Calculated properties

We ran DFT-r2SCAN on the (11-20) face of V4GeSiN2 (space group P-6m2) (7.3 Å film) and found that its ⟨dNN⟩ is 2.081 Å, its film thickness measured between the outermost atomic centers is 6.269 Å and its min. internuclear distance is 1.860 Å. When Hf3Zr3S2Se10 (space group Cm) is calculated with mTASK, the calculated electronic band gap is 1.38 eV. We ran DFT-PBEsol on a neutral In antisite on the Pd site (next to 6 In and 3 U) in UPdIn (space group P31m) (27-atom cell) and found that its average outward relaxation of the first-neighbor shell around the defect is 0.098 Å and its largest displacement magnitude among host-lattice atoms is 0.135 Å. When NiAgCu2Al6 (space group Cm) is calculated with optB88-vdW, the electronic DOS in a window of about ±0.4 eV centered on the Fermi energy is 0.247 states/eV per atom.